compound; space group; system; method; remark; formation energy from the elements [eV/atom]; expt.
CHf5N3P; Cm; -; PET-OMat-S (machine-learned potential); -; -1.4; -
KNaNbO6Ta; Pmmm; -; DFT (PBEsol); -; -2.7; -
BiSbSe2Te; R-3m; two-dimensional structure, layer count 1; DFT-LDA; doubtful: it includes the strain energy of another functional's geometry; -0.2; -
WMoSe2Te2; Pmn21; -; DFT-LDA; doubtful: it includes the strain energy of another functional's geometry; -0.4; -
PtSSe3Sn; -; two-dimensional structure; DFT (PBEsol); doubtful: it includes the strain energy of another functional's geometry; -0.4; -
SSeZn2; Pmc2_1; -; SevenNet-l3i5+D3(BJ) (machine-learned potential); -; -0.8; -
B2LiNaO4; Pc; -; PBE+D3; doubtful: it includes the strain energy of another functional's geometry; -2.3; -
AlGaS3; R-3; -; revPBE+D3(BJ); -; -1.0; -
Ba2O9Sn3Sr; P-3m1; -; DFT-LDA; -; -2.6; -
PtS2Se2Sn; P2/m; -; r2SCAN+D3(BJ); -; -0.5; -
CdGeMgO6Sn; R3; -; r2SCAN+rVV10; doubtful: it includes the strain energy of another functional's geometry; -2.1; -
Al2As4Ga3Sb; R3m; -; revPBE; doubtful: it includes the strain energy of another functional's geometry; -0.3; -
wolframite-type manganese molybdate; P2/c; -; DFT (PBE); not the ground state; -1.8; MnMoO4 (C2/m): formation enthalpy -1192 kJ/mol (298 K)
Al7Ga; Fm-3m; -; PET-OMat-S (machine-learned potential); -; 0.0; -
K8SSe3; Pm-3m; -; PBEsol+D3; doubtful: it includes the strain energy of another functional's geometry; -1.1; -
rock-salt scandium monosulfide; Fm-3m; -; r2SCAN meta-GGA; -; -2.1; formation enthalpy -413 kJ/mol (NaCl type, 298 K)